Calculated properties

Crystal	Space group	System	Functional	Result
Mn2IrRh2PtAl2	P-4m2, No. 115	-	AM05	formation energy -0.63 eV/atom
Al2SeSCl2	Pm, No. 6	+2.4% strain along [010], no Poisson relaxation	rev-vdW-DF2	mean electron effective mass 0.31 m_e